First-principles data

La2Ni5B4 in #12
functional: DFT (r2SCAN)
magnetization M: 0.00 μB/atom

beta1-K2ThF6
functional: r2SCAN+rVV10
magnetization M: 0.00 μB/atom

W5N6 in P63/mcm
functional: r2SCAN+rVV10
magnetization M: 0.00 μB/atom

Cu2HgGeTe3S in #8
functional: hybrid DFT (HSE06)
magnetization M: 0.00 μB/atom

CdAl4As4S in #8
functional: r2SCAN+rVV10
magnetization M: 0.00 μB/atom

orthorhombic perovskite NaPaO3
functional: r2SCAN+rVV10
magnetization M: 0.00 μB/atom

In3AlP4 in P-43m
functional: DFT (r2SCAN)
magnetization M: 0.00 μB/atom

Hf5Sn3C in #193
functional: DFT (r2SCAN)
magnetization M: 0.00 μB/atom

Ca8Y7Bi8InSe32 in #12
functional: HSEsol
magnetization M: 0.00 μB/atom

Ba3LaV3O12 in #8
functional: r2SCAN+rVV10
magnetization M: 0.00 μB/atom

niobium ditelluride in #194
functional: r2SCAN+D4
remark: the magnetic order is undecided
magnetization M: 0.30 μB/atom

Ti47In16Sn in #8
functional: DFT (r2SCAN)
remark: the magnetic order is undecided
magnetization M: 0.03 μB/atom

strontium tellurate in #60
functional: PBE0
magnetization M: 0.00 μB/atom

Pb2Lu2O7 in #227
functional: DFT (r2SCAN)
magnetization M: 0.00 μB/atom

C4N5S3 in #14
functional: r2SCAN+rVV10
magnetization M: 0.00 μB/atom

Na32Mn7GaO32 in #1
functional: r2SCAN+U
remark: the magnetic order is undecided
magnetization M: 0.28 μB/atom